GGA-PBEsol predicts that trigonal Al3As2Sb (space group P3m1, no. 156) has a calculated minimum direct energy gap of 0.359 eV.